Computed values

crystal  space group  system  theory  remark  magnetization M [μ_B/atom]  experiment
rhombohedral bismuth ferrite  -  -  hybrid DFT (HSE06)  in its own antiferromagnetic order  0.00  BiFeO3 (perovskite): saturation moment per atom 0.01 μB (in a saturating field, 5 K, weak ferromagnetism of canted antiferromagnet, epitaxial film, SQUID magnetometry)
chalcocyanite (copper sulfate)  -  -  rVV10  in its own antiferromagnetic order  0.00  -
C15 Rh2Sm  -  -  MS2  4f moments left out  0.00  saturation moment per atom 0.177 μB (cubic Laves)
delafossite cuprous chromite  -  -  r²SCAN+U  in its own antiferromagnetic order  0.00  -
hexagonal yttrium manganite  P63cm  -  BEEF-vdW  -  0.27  YMnO3 (hexagonal, P63cm): saturation moment per atom 0.04 μB (in a saturating field, average per Mn over oxygen-deficient strained film on Al2O3 with coexisting ferromagnetic and antiferromagnetic regions, SQUID magnetometry)
millerite (NiS)  R3m  -  OFR2  -  0.00  -
alpha-MnMoO4  C2/m  -  r²SCAN+rVV10  in its own antiferromagnetic order  0.00  -
alpha-lanthanum  -  -  optB86b-vdW  -  0.00  -
beta-AuTi3  -  -  rVV10  -  0.00  -
cubic perovskite thallium manganese chloride  -  -  vdW-DF3-opt2  in its own antiferromagnetic order  0.00  -
NaCl-type thulium monotelluride  -  4f electrons not frozen in the core  PBEsol+U  -  0.50  -
zircon gadolinium vanadate  -  -  PBE+D3  in its own antiferromagnetic order  0.00  -
EuF2  Fm-3m  -  r²SCAN+D3  -  2.33  -
MnFe2Si  Fm-3m  -  optB88-vdW  in its own antiferromagnetic order  0.00  saturation moment per atom 0.583 μB (L2_1)
Ni2HfGa  Fm-3m  -  HSEsol  -  0.10  -
CeB6  Pm-3m  -  HSE06+D3  in its own antiferromagnetic order  0.00  -
UO  Fm-3m  -  DFT (LDA)  -  0.85  -
C15 TaV2  Fd-3m  -  optB86b-vdW  -  0.00  -
FeI2  P-3m1  -  r²SCAN+D4  in its own antiferromagnetic order  0.00  -
HgGdCsSe3  Cmcm  -  BLYP  in its own antiferromagnetic order  0.00  -
C16 NiZr2  I4/mcm  -  DFT-PBEsol  -  0.00  -
fcc calcium  -  -  rev-vdW-DF2  -  0.00  -
CuCaP2O7  P21/c  -  r²SCAN+U  in its own antiferromagnetic order  0.00  -
holmium orthoferrite perovskite  -  -  HSEsol  in its own antiferromagnetic order; 4f moments left out  0.00  saturation moment per atom 0.0082 μB (orthoferrite, in a saturating field, weak ferromagnetic moment of canted antiferromagnet)